DFT results

## NiPd₅B in Cm, #8
r2SCAN results
atomic volume: 13.5 Å³/atom

## PdInF5 in P21
r2SCAN results
net magnetization: 0.00 Bohr magnetons per atom

## TcMn₄Os₃ in P6̄m2, #187
r2SCAN results
formation enthalpy: 0.01 eV per atom

## Al₂Ge in P4̄m2, #115
r2SCAN results
atomic volume: 22.5 Å³/atom

## nickel diselenide (NiSe₂) in R3̄m, #166
r2SCAN+rVV10 results
mass per unit volume: 6.00 g/cm3
energy of cohesion: 3.74 eV per atom
total DOS at the Fermi energy: 0.462 per eV per atom
lab value: NiSe2 (Pa-3): density 6.7948 g/cm³ (300 K)

## Al₂TiO₄ in Fd3̄m, #227
r2SCAN+U results
formation enthalpy: -3.03 eV per atom

## RaTe₃ in P4̄2₁m, #113
AFQMC on cohesion (with the RPA's size correction) results
cohesive energy from auxiliary-field quantum Monte Carlo: 3.21 eV per atom
correlation share of E_coh: 53 %

## Fe₂CoSn in Cmcm, #63
r2SCAN results
formation enthalpy: 0.06 eV per atom

## Ag₃Sn₆As in P2₁/m, #11
r2SCAN results
mass per unit volume: 6.50 g/cm3
E_hull (compound itself excluded from the hull): 51 meV atom⁻¹
energy of cohesion: 3.07 eV per atom
total DOS at the Fermi energy: 0.14 per eV per atom

## Ba₃Sb₂P₄ in P2₁/c, #14
r2SCAN results
atomic volume: 30.8 Å³/atom

## La2ZrO5 in Pnma
r2SCAN results
formation enthalpy: -3.74 eV per atom

## KMnMoO₄F in Pna2₁, #33
HSE06 results
calculated direct band gap: 3.41 eV
bandgap calculated with spin–orbit coupling (SOC): 3.41 eV

## MnTiTe₂ in Pc, #7
r2SCAN+rVV10 results
formation enthalpy: -0.53 eV per atom

## MnSnS₂ in Pm, #6
r2SCAN+rVV10 results
atomic volume: 23.5 Å³/atom

## calcium nitride (Ca₃N₂) in C2/m, #12
DD-RSH-CAM results
calculated band gap: 2.77 eV
lab value: Ca3N2 (α, anti-bixbyite, Ia-3): band gap 1.55 eV

## WP₂Se₇ in C2, #5
r2SCAN+rVV10 results
formation enthalpy: -0.08 eV per atom